PBEsol+SOC gives Al2AsInSb2 (010) (Imm2, #44) (t_film = 19.4 Å) an electron affinity χ of 4.24 eV. HISS predicts that CsMo2O8V (10-10) (P-3m1, #164) (t_film = 14.7 Å) has an electron affinity χ of 3.35 eV. HSE06+D3 gives a sheet of Bi3Sb3S4Te5 (P1) (1 layer) (remark: doubtful) an electron affinity χ of 4.17 eV. LDA gives the (110) surface of In6P2As3Sb (P2/m) (3.4 Å film) an electron affinity χ of 4.69 eV. HISS gives a nanosheet of Pd2S3 (Pmmn, #59) (2-layer slab) (remark: doubtful: this k-mesh is coarse for a metal) an electron affinity χ of 4.40 eV. HSE06 gives BaI2O6 (110) (C2/c, #15) (t_film = 12.3 Å) an electron affinity χ of 2.19 eV. N12 gives a nanosheet of Hf3S4Se4Ti an electron affinity χ of 5.18 eV. MS2 gives the (101) surface of InTe (I4/mcm) (8.1 Å film) an electron affinity χ of 4.01 eV. HSE06 gives the (100) surface of SrMg2O3 (Immm) (10.0 Å film) an electron affinity χ of 1.76 eV. PBEsol predicts that AgIn2SbTe2 (110) (Cmc2_1, #36) (t_film = 13.7 Å) has an electron affinity χ of 4.05 eV. HSE06 gives LaP2Sb (010) (Cm, #8) (t_film = 11.9 Å) an electron affinity χ of 4.25 eV. r2SCAN predicts that As2AuIn (010) (C2/m, #12) (t_film = 3.7 Å) has an electron affinity χ of 4.40 eV. HISS predicts that SrTe3 (100) (P-42_1m, #113) (t_film = 3.9 Å) has an electron affinity χ of 3.67 eV. HSE06 predicts that GeSeSnTe (010) (R3m, #160) (t_film = 10.4 Å) has an electron affinity χ of 4.05 eV. r2SCAN+rVV10 predicts that a sheet of Po2Bi2S (R-3m) (2 layers) has an electron affinity χ of 4.37 eV. r2SCAN+D4+SOC predicts that F2Ra (110) (Fm-3m, #225) (t_film = 6.7 Å) has an electron affinity χ of 0.56 eV.